AuAg4CuSn4 (Pm), at a pressure of 4 GPa
functional: DFT (PBEsol)
d_max from Sn to its first coordination shell: 3.216 Å
ΔV/V0: -4.311 %